- rhombohedral perovskite lanthanum aluminate, vacancy–Ca defect pair (Va$_{\mathrm{Al}}$–Ca$_{\mathrm{La}}$): HSE06 hybrid DFT (remark: a level of Ca_La–v_Al may be missing) metastable (2−/−) charge transition level above the VBM 1.47 eV, metastable (2−/−) charge transition level below the CBM 3.99 eV, metastable (3−/2−) charge transition level above the VBM 1.61 eV, metastable (3−/2−) charge transition level below the CBM 3.85 eV, metastable (4−/3−) charge transition level above the VBM 1.16 eV, metastable (4−/3−) charge transition level below the CBM 4.30 eV